Simulation summary

[DFT (PBEsol)] ordered CdSe0.25Te0.75 (Pmm2, no. 25), Sb-on-Se substitution (Sb_Se), sublattice concentration 1/4: substitutional energy = 1.84 eV